{"compound": "Sn₂InSbTe₅", "space_group": "#4", "system": "mercury on the antimony site (Hg_Sb), substitution level 1/4", "method": "r2SCAN+rVV10", "calculated widest gap near the Fermi level [eV]": 0.658, "calculated gap between filled and empty levels [eV]": 0.000}
{"compound": "Na4TiO4", "space_group": "P-1", "system": "neutral Na vacancy (site 2 of 4), 36-atom cell", "method": "HISS", "calculated widest gap near the Fermi level [eV]": 4.066, "calculated gap between filled and empty levels [eV]": 1.187, "net spin moment of the cell [μB]": 1, "largest spin moment on one atom [μB]": 0.666}